Ga2S3(100) surface in Imm2, 7.3 Å film / DFT-HSE06 / calculated electronic band gap 3.43 eV; vs experiment: bulk Ga2S3 (Cc): band gap = 3.2 eV